Calculated properties

Lu2O2Te [P-3m1, no. 164], -0.5% (10-10) biaxial strain | PET-OMat-S (machine-learned potential) (remark: without LO-TO splitting) | maximum zone-center phonon frequency (no LO-TO splitting): 464 cm^-1
Zn3AsBrCl2 [Pm, no. 6] | DFT-LDA (remark: doubtful: it includes the strain energy of another functional's geometry) | excess enthalpy over a mechanical mixture of Pm Zn3AsCl3 and Pm Zn3AsBr3: 0.891 meV per atom
intermetallic TiTaCr4 [F-43m, no. 216], -1% (110) biaxial strain | r²SCAN | DOS near EF (about ±0.2 eV): 0.558 states/eV per atom | strain energy: 3.139 meV per atom | direction-averaged in-plane stress σip (positive for tension): -3.779 GPa
Hg2Zn4SeTe5 [P3m1, no. 156] | SOGGA (remark: without LO-TO splitting) | maximum zone-center phonon frequency (no LO-TO splitting): 221 cm^-1